DFT results

| crystal | symmetry | theory | net magnetic moment μ [Bohr magnetons per atom] |
|---|---|---|---|
| Y2CuGe3 | Fmmm | r2SCAN+rVV10 | 0.00 |
| YNbB$_4$ | P6/mmm | r2SCAN+rVV10 | 0.00 |
| AcMgGa$_2$ | Pnma | r2SCAN meta-GGA | 0.00 |
| W$_{18}$O$_{49}$ | P2/m | r2SCAN+U | 0.00 |
| Re$_3$Pd | Pm$\bar{3}$m | r2SCAN meta-GGA | 0.00 |
| Ag5SiO4 | Pnnm | r2SCANh | 0.00 |
| Ag$_2$CdSiO$_4$ | I$\bar{4}$ | HSE06 hybrid DFT | 0.00 |
| Ta$_2$PdSe$_5$ | Cmcm | r2SCAN+rVV10 | 0.00 |
| Ni$_2$HfSi | Pnma | DFT (PBEsol) | 0.00 |
| MoCrAl$_2$B$_2$ | Amm2 | r2SCAN meta-GGA | 0.00 |
| K2PtCl6-type Tl$_2$ZrCl$_6$ | - | r2SCAN+rVV10 | 0.00 |
| ScTa3O9 | C2/c | r2SCAN meta-GGA | 0.00 |